Calculated properties

Nb2Pt3S8Se2 in P-3m1 by r2SCAN+D3(BJ) → lattice parameter a 3.510 Å, unit-cell edge length c 27.83 Å
3R-silver aluminate, Cr dopant on an Al site, site fraction 1/16 by r2SCAN → lattice parameter a 2.887 Å, unit-cell edge length c 18.40 Å, avg. dopant–NN distance (6 neighbors) 1.982 Å, relative change in volume per atom 0.528 %
calcium copper phosphide (CaCu4P2) in R-3m by r2SCAN → lattice parameter a 3.995 Å, unit-cell edge length c 22.36 Å
Zn4SeTe3 in P-43m by r2SCAN → lattice parameter a 6.004 Å
Cd4HgS3Te2 in Cm, Sb substituting for Te (site 1 of 2), 1 in 6 by r2SCAN → lattice parameter a 7.494 Å, unit cell dimension b 4.327 Å, unit-cell edge length c 18.12 Å, avg. dopant–NN distance (4 neighbors) 2.742 Å, relative change in volume per atom -0.337 %
ZrTi5C6 in P-3m1 by r2SCAN → lattice parameter a 3.112 Å, unit-cell edge length c 15.21 Å
intermetallic MgY3Zn4 in R-3m by r2SCAN → lattice parameter a 4.913 Å, unit-cell edge length c 24.53 Å
PtS4F in P-1 by rVV10 → lattice parameter a 5.504 Å, unit cell dimension b 5.634 Å, unit-cell edge length c 9.214 Å
intermetallic Ta8V in I4/mmm, Hf dopant on a Ta site (14-fold site), site fraction 1/24 by r2SCAN → lattice parameter a 9.866 Å, unit-cell edge length c 3.270 Å, avg. dopant–NN distance (14 neighbors) 3.070 Å, relative change in volume per atom 0.877 %
intermetallic Co3Cu2 in Cm, Pt dopant on a Cu site (next to 10 Co and 2 Cu), site fraction 1/12 by r2SCAN → lattice parameter a 9.336 Å, unit cell dimension b 2.490 Å, unit-cell edge length c 9.709 Å, avg. dopant–NN distance (12 neighbors) 2.554 Å, relative change in volume per atom 1.436 %
zirconium telluride (Zr5Te6) in P-3m1, Ru dopant on a Zr site (site 1 of 4), site fraction 1/15 by r2SCAN → lattice parameter a 11.82 Å, unit-cell edge length c 7.124 Å, avg. dopant–NN distance (6 neighbors) 3.043 Å, relative change in volume per atom -0.389 %
tin zirconium bromide (SnZrBr6) in R-3 by r2SCAN → lattice parameter a 6.908 Å, unit-cell edge length c 19.02 Å
indium gallium antimonide (In2Ga3Sb5) in F222, Hg dopant on a Ga site (site 2 of 2), site fraction 1/9 by r2SCAN → lattice parameter a 6.320 Å, unit cell dimension b 6.327 Å, unit-cell edge length c 31.62 Å, avg. dopant–NN distance (4 neighbors) 2.780 Å, relative change in volume per atom 0.941 %
BaPtTe in P63/mmc by r2SCAN → lattice parameter a 4.667 Å, unit-cell edge length c 9.288 Å, calculated density 8.719 g/cm³, mean distance to the closest neighbouring atom 2.982 Å, separation of the closest pair of atoms 2.695 Å
intermetallic In2Sn7 in P-31m by PBEsol → lattice parameter a 5.688 Å, unit-cell edge length c 8.492 Å, calculated density 7.401 g/cm³, mean distance to the closest neighbouring atom 3.276 Å, separation of the closest pair of atoms 3.271 Å
tantalum tungsten nitride (TaWN) in P31m by r2SCAN → lattice parameter a 5.197 Å, unit-cell edge length c 4.917 Å
Zr4NbC4 in I4/m by r2SCAN → lattice parameter a 7.329 Å, unit-cell edge length c 4.726 Å, calculated density 6.618 g/cm³, mean distance to the closest neighbouring atom 2.218 Å, separation of the closest pair of atoms 2.214 Å
intermetallic Rh2PtNi in P4/mmm, Cu dopant on a Ni site, site fraction 1/8 by r2SCAN → lattice parameter a 3.768 Å, unit-cell edge length c 3.812 Å, avg. dopant–NN distance (12 neighbors) 2.687 Å, relative change in volume per atom 0.186 %
In3Ga2P5 in I-4m2 by r2SCAN → lattice parameter a 4.037 Å, unit-cell edge length c 28.76 Å
In3N2As in P3m1, C dopant on a N site (site 1 of 2), site fraction 1/8 by r2SCAN → lattice parameter a 3.723 Å, unit-cell edge length c 9.621 Å, avg. dopant–NN distance (4 neighbors) 2.198 Å, relative change in volume per atom -0.181 %
UCo2Ge2 in I4/mmm, Cu substituting for Co, 1 in 10 by PBEsol (remark: doubtful) → lattice parameter a 3.973 Å, unit-cell edge length c 9.643 Å, relative change in volume per atom 0.623 %
kesterite Cu2ZnSiS4 in I-4 by HSE06 → lattice parameter a 5.315 Å, unit-cell edge length c 10.38 Å, calculated density 3.950 g/cm³, mean distance to the closest neighbouring atom 2.215 Å, avg. distance from Cu to its 4 NNs 2.332 Å [expt.: Cu2ZnSiS4 (orthorhombic, Pmn21): density 3.964 g/cm³ (calculated from X-ray cell)]
CaLa2CBi in P4/mmm by r2SCAN → lattice parameter a 5.229 Å, unit-cell edge length c 5.051 Å
open-framework silicon (Si24), W on a lattice site (site 2 of 3), site fraction 1/36 by r2SCAN → lattice parameter a 3.832 Å, unit cell dimension b 10.73 Å, unit-cell edge length c 12.77 Å, avg. dopant–NN distance (4 neighbors) 2.460 Å, relative change in volume per atom 0.779 %
calcium indium gallium nitride (Ca2InGaN2) in P4mm, Yb dopant on a Ca site (site 1 of 2), site fraction 1/8 by r2SCAN (remark: doubtful: a missing or small moment may come from starting with too little spin, or none) → lattice parameter a 3.607 Å, unit-cell edge length c 7.785 Å, avg. dopant–NN distance (5 neighbors) 2.452 Å, relative change in volume per atom -0.891 %
Nb2V2C3 in R3m, Ta substituting for Nb (6-fold site), 1 in 8 by r2SCAN → lattice parameter a 3.057 Å, unit-cell edge length c 28.93 Å, avg. dopant–NN distance (6 neighbors) 2.211 Å, relative change in volume per atom -0.081 %
titanium arsenide (Ti5As3) in P63/mcm by r2SCAN → lattice parameter a 7.518 Å, unit-cell edge length c 5.171 Å
wurtz-stannite AgCd2GaS4, Al dopant on a Cd site, site fraction 1/8 by r2SCAN → lattice parameter a 8.160 Å, unit cell dimension b 6.900 Å, unit-cell edge length c 6.642 Å, avg. dopant–NN distance (4 neighbors) 2.299 Å, relative change in volume per atom -0.422 %
FeCu2Al4 in Fmmm by r2SCAN → lattice parameter a 5.700 Å, unit cell dimension b 5.752 Å, unit-cell edge length c 11.69 Å, calculated density 5.040 g/cm³, mean distance to the closest neighbouring atom 2.443 Å, avg. distance from Al to its 11 NNs 2.660 Å
Ir2Ni in Pnma by r2SCAN → lattice parameter a 5.293 Å, unit cell dimension b 3.756 Å, unit-cell edge length c 7.903 Å
intermetallic Pd3AgZn in C2/m, Cd dopant on an Ag site, site fraction 1/6 by r2SCAN → lattice parameter a 14.87 Å, unit cell dimension b 2.890 Å, unit-cell edge length c 7.229 Å, avg. dopant–NN distance (12 neighbors) 2.854 Å, relative change in volume per atom 0.366 %
palmierite-type strontium orthovanadate, Sn dopant on a vanadium site, doped with 12.5% tin by r2SCAN → lattice parameter a 5.658 Å, unit-cell edge length c 20.15 Å, avg. dopant–NN distance (4 neighbors) 1.930 Å, relative change in volume per atom 1.917 %